Calculated properties

Crystal	Symmetry	Theory	Result
Ti₂TaAu	P4/mmm	r²SCAN	Ti–Ta nearest-neighbor distance 2.78 Å; Ti–Au nearest-neighbor distance 2.83 Å
HfZr₃Mo₈	R3m	r²SCAN	L* value 84; redness (a*) -1; b* (CIELAB color) 1; chroma in the CIE L*a*b* colour space 2
Na₃Ca₃AlP₄	P6₃mc	r²SCAN	mean Na Bader volume 10.7 Å3; mean Ca Bader volume 14.6 Å3; mean Al Bader volume 6.0 Å3; mean P Bader volume 43.1 Å3
Th₂OsBr₂	R-3m	r²SCAN+rVV10	mean atomic volume 30 A^3/atom
K₂Cr₂PuS₆	C2/m	r²SCAN	enthalpy of formation -1.4 eV atom⁻¹
K₂PmSmTe₄	P2/m	r²SCAN+rVV10	m*_DOS (electrons) 1.2 m0; 300 K effective density of conduction-band states NC 3.3e+19 cm^-3; energy separation to the next conduction band 0.00 eV; valence-band hole effective mass 0.53 m0; hole DOS effective mass 1.0 m0; VB effective density of states at 300 K 2.5e+19 cm^-3
PdU₂S₄	Fdd2	r²SCAN	hole effective mass along the a axis 2.3 m0; m*h,b 2.7 m0; effective hole mass along the crystallographic c axis 3.7 m0
C₁₄H₄N₂O₈Pb₂	C2/c	r²SCAN+rVV10	effective mass of electrons 2.80 m0
Ho₄PdGa₁₂	Im-3m	r²SCAN	ε1 at 633 nm -4.9; Im(ε) at 633 nm 28
Y₃MnGa₃Ge₂	P-62m	r²SCAN	Fermi-level DOS projected onto Y 4d orbitals (per eV per Y atom) 0.58; Fermi-level DOS projected onto Mn 3d orbitals (per eV per Mn atom) 0.98; Fermi-level DOS projected onto Ga 4s orbitals (per eV per Ga atom) 0.032; Fermi-level DOS projected onto Ga 4p orbitals (per eV per Ga atom) 0.15; Fermi-level DOS projected onto Ge 4s orbitals (per eV per Ge atom) 0.017; Fermi-level DOS projected onto Ge 4p orbitals (per eV per Ge atom) 0.17
alpha-MnTe₂O₅	-	r²SCAN+U	mean Mn Bader volume 10.0 Å3; mean Te Bader volume 20.9 Å3; mean O Bader volume 14.2 Å3
Gd₁₁Ni₄In₉	Cmmm	r²SCAN	total magnetic moment per atom 1.0 Bohr magnetons per atom
CsCo₄Cl₈	P3	r²SCAN+U+rVV10	total magnetic moment per atom 0.4 Bohr magnetons per atom
Hg3MnO2F6	P-3m1	r²SCAN+U+rVV10	m*_DOS (electrons) 0.86 m0; 300 K effective density of conduction-band states NC 2e+19 cm^-3; energy offset of the next same-spin conduction band 0.17 eV; valence-band hole effective mass 2.4 m0; hole DOS effective mass 2.9 m0; VB effective density of states at 300 K 1.2e+20 cm^-3
Cu₂Ga₂TeSe₃	C2	HSE06	calculated band gap Eg 1.3 eV
Mg₂In₉Ga	P4/mmm	r²SCAN	enthalpy of formation 0.0 eV atom⁻¹